{"compound": "Zn2AuMgSe4", "space_group": "I-42m, #121", "method": "rMGGAC", "density of states within about 0.2 eV of the Fermi energy [states/eV per atom]": 0.621}
{"compound": "ScPtCu", "space_group": "I4mm", "method": "AM05", "density of states within about 0.2 eV of the Fermi energy [states/eV per atom]": 0.530, "mean magnitude of the group velocity on the Fermi surface [10⁵ m/s]": 4.359}